Computed values

## Fe5Pd7Se8 in Pm
DFT-r2SCAN results
elastic shear modulus: 33 GPa
modulus of elasticity: 88 GPa

## orthorhombic ReNiB in Pnma
DFT-r2SCAN results
elastic shear modulus: 136 GPa
modulus of elasticity: 361 GPa

## Y2TaIr2PtSb3 in I-4m2
DFT-r2SCAN results
elastic shear modulus: 64 GPa
modulus of elasticity: 165 GPa

## triclinic Ag(C3H4N2)2(BF4) in P-1
r²SCAN+D4 results
elastic shear modulus: 4 GPa
modulus of elasticity: 10 GPa